Simulation summary

formula, space group, system, method, result
Li2(N2H4)(BH4)2, P212121, -, r2SCAN+rVV10, layer spacing in the crystal 5.71 Å; shortest contact between layers 2.16 Å
CdSe (cadmium(II) selenide), P63mc, "(10-10) surface, a half-occupied layer of Cd2Se2 termination above CdSe", r2SCAN+rVV10, tensile surface stress averaged over directions 0.3 N/m